First-principles data

At the HSE06 level, a (110) film of Pd8Te (slab thickness of about 12 Å) shows a calculated VBM–CBM gap of 0.0 eV.

At the MS0 level, Tl2MnSnBr6 in R-3 shows an E_f of -0.9 eV per atom.

At the HSE06 level, the (100) surface of FeRh2Sn in I4/mmm (6.1 Å film) shows a magnetization M of 1.0 μ_B/atom.

According to TM, a substitutional Ti impurity at the Hf site (Ti_Hf) in AlB2-type HfB2 in P6/mmm (1 out of 8) has an average DOS within approximately ±0.4 eV of the Fermi level of 0.109 states/eV per atom.

According to r²SCAN+SOC, a neutral W-on-Mo antisite defect (W_Mo) (site 4 of 4) in W2Mo4C5Si in P3m1 (pure-element reservoirs, 48-atom supercell) (remark: doubtful: it includes the strain energy of another functional's geometry) has a defect formation energy of 0.0 eV.

At the r²SCAN level, the (001) surface of InSnI3 in C2/m (11.6 Å film) shows a calculated VBM–CBM gap of 1.9 eV.

According to PET-OMat-S (machine-learned potential), Pt5Zn2Al in Pbam has a VRH shear modulus G of 59.71 GPa, a Young's modulus E in the Hill approximation of 162.0 GPa, a Poisson's ratio (Voigt–Reuss–Hill average) of 0.357, a longitudinal acoustic velocity (polycrystalline average) of 4.121 km/s, a shear sound speed (polycrystalline) of 1.944 km/s and a θD from elastic constants of 264.8 K.

At the HSE06 level, the (100) AgCuIn2Te4 surface in I-42m (film 9.5 angstroms in thickness) shows a conduction band minimum below the vacuum level of 4.6 eV.